(001) YLiF4 surface in I4_1/a, 13.3 Å thick by MGGAC → electron affinity (EA) 1.2 eV
Ba4Ga2O in P21/m, neutral Ga vacancy (6-fold site), 28-atom cell by DFT (PBEsol) → density of states N(E) averaged over approximately EF ± 0.4 eV 0.785 states/eV per atom